According to GGA-PBE, Mg₂AuAgZn₂ (P6̄m2) has a density of states within about 0.4 eV of the Fermi level of 0.260 states/eV per atom. At the r²SCAN level, Nb₄C₂PS (P6̄m2) (+2.4% biaxial strain in the (0001) plane) shows a density of states within about 0.4 eV of the Fermi level of 0.373 states/eV per atom.